α-cristobalite SiO2(101) with single silanols (one OH per surface Si) at 4.9 per nm², reaction O-Hf(NEt2)3* + NH3 → O-Hf(NH2)(NEt2)2* + HNEt2 (co-reactant's ligand exchange; following O-H* + Hf(NEt2)4 → O-Hf(NEt2)3* + HNEt2; the grafted Hf is bonded to one O and one OH of the surface), A = 1.63 nm² per surface cell
functional: transition-state theory on r2SCAN+rVV10
remark: this method missed its lab check on barriers; a higher saddle may lie on the way; a lower path may exist
log10 of the rate constant of crossing the barrier in s⁻¹ (from the adsorbed state, 300 °C): 3.4
log10 of the rate constant of crossing the barrier in s⁻¹ (from the adsorbed state, 400 °C): 4.8

otherwise clean Si(001)-2×1, reaction Ga(C2H5)2* → GaC2H5* + H* + C2H4(g) (β-hydride elimination; the group's β H atom goes to a surface Si atom that is three or more bonds from its site) at the two atoms of one dimer (Si-Ga(C2H5)2 and Si-H), 2.36 nm² cell
functional: transition-state theory on RPBE//r2SCAN+rVV10
remark: not checked against measurements; the surface rearranged as it relaxed
log10 of the rate constant of crossing the barrier in s⁻¹ (from the start of the path, 400 °C): 10.2
log10 of the rate constant of crossing the barrier in s⁻¹ (from the start of the path, 600 °C): 10.7
log10 of the rate constant of crossing the barrier in s⁻¹ (from the start of the path, 800 °C): 11.0
log10 of the rate constant of crossing the barrier in s⁻¹ (from the start of the path, 1000 °C): 11.3

Si(110) with H termination away from the reaction site, reaction Si2H6(g) → Si2H5* + H* (dissociative adsorption) at two bonded surface atoms (bare Ge and bare Ge), A = 1.25 nm² per surface cell
functional: transition-state theory on rev-vdW-DF2//r2SCAN+rVV10
remark: r2SCAN+rVV10 missed its lab check on barriers
log10 of the rate constant of crossing the barrier in s⁻¹ (from the adsorbed state, 800 °C): 8.6
log10 of the rate constant of crossing the barrier in s⁻¹ (from the adsorbed state, 1000 °C): 9.1